YbIr, (110)-oriented film, approx. thickness 12 Å, Ag instead of the outermost Ir
functional: HSE12
density of electronic states g(E) within roughly 0.2 eV on either side of the Fermi level: 0.429 states/eV per atom